Simulation summary

1. AsSbSr₃ (P2₁/c, no. 14): r²SCAN+rVV10 calculated direct band gap with SOC 0.91 eV
2. SnGeF6 (C2/c): r2SCAN calculated direct band gap with SOC 4.98 eV
3. pyrochlore O₇Sn₂Ta₂: r2SCAN calculated direct band gap with SOC 1.63 eV
4. Br₈K₂RbSb (P-1, no. 2): r²SCAN+rVV10 calculated direct band gap with SOC 0.94 eV
5. ordered Cs₀.₇₅K₀.₂₅Pb (Cmcm, no. 63): r2SCAN calculated direct band gap with SOC 0.71 eV
6. F₆KNaTe (P312, no. 149): r2SCAN calculated direct band gap with SOC 4.27 eV